- In1 Ir1 O6 Rh1 in P3̄1c, trigonal: HSE06 computed energy gap for one spin direction 3.19 eV
- Ti8InBi2 in C2/m: r²SCAN single-crystal elastic constant C44 47.1 GPa, single-crystal elastic constant C55 37.3 GPa, single-crystal elastic constant C66 67.3 GPa, single-crystal elastic constant C15 -8.1 GPa, single-crystal elastic constant C25 27.9 GPa, single-crystal elastic constant C35 -13.2 GPa
- KPF6 in R-3: r²SCAN with spin–orbit coupling valence-band spin splitting 0.00 meV, spin-splitting coefficient αVB 0.00 eV Å, conduction-band spin splitting Δc 0.00 meV, spin-splitting coefficient α for conduction electrons 0.00 eV Å
- C₁₄H₁₃NO₆ in P1̄, triclinic: r²SCAN+rVV10 avg. Bader vol. (C) 8.8 Å^3, avg. Bader vol. (H) 5.0 Å^3, avg. Bader vol. (O) 16.1 Å^3, avg. Bader vol. (N) 13.5 Å^3
- Al2 Ga1 Te3 in C2/m, monoclinic: r²SCAN+rVV10 electron occupation of the 4s subshell per gallium atom 1.2, Ga 4s-band center vs. VBM (occupied states) -6.17 eV, electron occupation of the 4p subshell per gallium atom 1.9, electron occupation of the 3p subshell per aluminum atom 1.9, electron occupation of the 5s subshell per tellurium atom 1.7, Te 5s-band center vs. VBM (occupied states) -11.13 eV
- Ac2PuH8 in Immm: r²SCAN conduction-band effective mass 3.60 m_0
- Br1 I2 Mn1 Rb1 in I4cm, tetragonal: r²SCAN+U+rVV10 distance to the convex hull 53 meV atom⁻¹, D_calc 4.35 g/cm3, formation energy per atom including spin-orbit coupling -1.262 eV atom⁻¹
- Au1 In1 Mg1 Rh1 in P4mm, tetragonal: r²SCAN bulk modulus B0 120 GPa